Task: estimate the DD-r2SCAN + one-dimensional multiphonon theory with HSE06 coupling result for the C$_{O}$–H$_{i}$ complex in alpha-aluminum(III) oxide in #167 (spin state with total moment 0 μB for defect charge +1 and 1 μB for defect charge 0) (remark: a lower electronic state was found; one vibration describes it poorly; from an extrapolated curve; other routes probably dominate; depends on where the coupling is taken; such values missed their lab check badly, and real capture can be far faster).
Answer: σ$_n$(T = 300 K) for direct multiphonon capture of an electron at a defect of charge +1 8.4e-19 cm²

Q: What does ωB97M-V//ωB97X-D3(BJ) give for the gas-phase dissociative ionization e⁻ + WCl5(OSiMe3) → WCl5⁺ + OSiMe3 + 2 e⁻ (remark: not checked against measurements)?
A: The thermochemical threshold E$_{th}$(0 K) is 12.18 eV.

Task: estimate the r2SCAN+rVV10 on rev-vdW-DF2 geometries result for an ordered monolayer of the thiol C6H5F9S (R-SH → RS* + H*, R = 1H,1H,2H,2H-perfluorohexyl, H* on a surface anion) on bare monoclinic HfO$_2$(001) substrate (remark: not checked against measurements; the surface may rebuild to a lower form; a small difference, which magnifies errors).
Answer: reaction energy per additional molecule as coverage goes from 2.53 to 3.79 nm⁻² (negative if favourable) -2.0 eV

Q: What does r2SCAN molecular dynamics give for one impact of a neutral 15 eV Ar atom on initially bare Si(100), with buckled dimers (p(2×2)), after adding 10.2 Cl per nm² (incident along the normal, on a line that passes 1.55 Å from Cl 0.7 Å below the top and 1.81 Å from Cl 1.9 Å below the top, slab at 0 K, depths below the host's highest atom, negative above it) (remark: the total energy wasn't well conserved; one trajectory, not a mean)?
A: The ΔE$_{pot}$ at 1.3 fs is -0.02 eV, the ΔE$_{pot}$ at 8.9 fs is 0.04 eV, the ΔE$_{pot}$ at 16.6 fs is 0.59 eV, the ΔE$_{pot}$ at 24.6 fs is 2.61 eV, the ΔE$_{pot}$ at 29.9 fs is 3.85 eV and the ΔE$_{pot}$ at 33.6 fs is 3.86 eV.